Simulation summary

Ca2Mg3Y intermetallic in P4/mmm, (110) facet, film 8.1 angstroms in thickness | HSE | work function: 3.27 eV
Mg12In3Bi intermetallic in P4/mmm, Zn substituting for Mg (site 1 of 5), 1 in every 24 substituted | BEEF-vdW (remark: doubtful) | density of states within about 0.4 eV of the Fermi level: 0.383 states/eV per atom
CaMgP2Se6 in R3, sheet, 1 layer | DFT-LDA | calculated smallest direct gap: 2.067 eV
cubic Cu3N, Ti substituting for Cu, 1 in every 24 substituted | r2SCAN+rVV10 (remark: doubtful) | substitution energy: -0.39 eV
Pt3Ag intermetallic in P-6m2 | AM05 | density of states within about 0.4 eV of the Fermi level: 1.163 states/eV per atom
Hf4CN3(10-10) surface in P-3m1, film 10.9 angstroms in thickness | r²SCAN | surface energy: 2.43 J/m2
TiPd2 intermetallic in I4/mmm, Ir substituting for Pd, 1 in every 18 substituted | GGA-PBEsol | density of states within about 0.4 eV of the Fermi level: 0.676 states/eV per atom
tantalum iridium silicide (TaIrSi) in Pnma | HSE12s | density of states within about 0.4 eV of the Fermi level: 0.182 states/eV per atom